DFT results

Calculations on Cr incorporated on the Si sublattice (CrSi) in 4H-silicon carbide (4H polytype, charge -2, spin 2, on the quasi-cubic site of Si, about C3v symmetry, nucleus: C with 3 Si at 1.83 Å and 1 Cr at 2.05 Å, 2.05 Å from the atom with the most spin) with PBEsol on HSE06 geometries yield a carbon-13 contact hyperfine coupling of -10.7 MHz, a dipolar part of the ¹³C hyperfine interaction, (A∥ − A_iso)/2 of -0.39 MHz and a Voronoi spin population of the atom of 0.009 electrons.